| Crystal | Functional | Remark | Result |
|---|---|---|---|
| c-[CH(O)CHCHCHCHCH]* + O* → c-[CCH(O)CHCHCHCH]* + OH* on Ru(101̄1) | harmonic transition-state theory on r2SCAN+rVV10//rev-vdW-DF2 | the same calculation in rev-vdW-DF2 missed its lab check on barriers | 200 °C forward rate constant per site at unit coverages, log10(k/s⁻¹) -3.7; 300 °C forward rate constant per site at unit coverages, log10(k/s⁻¹) -0.8; 400 °C forward rate constant per site at unit coverages, log10(k/s⁻¹) 1.3; log10(k_rev/s⁻¹) at 300 °C, per site at unit coverages 4.6 |
| the reaction Mo(C2H5)I3* → Mo(C2H4)I3* + H* on Mo(110) | harmonic transition-state theory on rev-vdW-DF2 | this method missed its lab check on barriers | log10 of the forward rate coefficient in s⁻¹ at 200 °C 7.3; log10 of the forward rate coefficient in s⁻¹ at 300 °C 8.2; log10 of the forward rate coefficient in s⁻¹ at 400 °C 8.8; log10(k_rev/s⁻¹) at 300 °C, per site at unit coverages 1.4 |